[MVS] MnPb₄ (Fmmm), constrained to the MnSn₄ lattice: density of states within about 0.4 eV of the Fermi level = 0.474 states/eV per atom, largest spin moment on one atom = 3.250 μB